At the r2SCAN level, TmAsS in Pnma shows a volumetric mass density of 7.68 g cm⁻³, a decomposition energy ΔE_d (compound minus competing phases) of -39 meV per atom and a N(E_F) of 0.01 per eV per atom.
At the r2SCAN level, MgTaVCoIr₂Sb₃ in Cc shows a formation energy of -0.50 eV/atom.